* silicon (Si), divacancy (V2) (VSi–VSi), charge +1, spin 1/2, about C2h symmetry, nucleus: Si with 3 Si at 2.33 to 2.34 Å, with the most spin, mean of 2 alike: PBEsol on HSE06 geometries (remark: the ground state is unsure; not the lowest state that a search found; the isotropic part lacks core polarization) isotropic ²⁹Si hyperfine coupling a -148 MHz, axial ²⁹Si hyperfine coupling b (A∥ = a + 2b) -26.5 MHz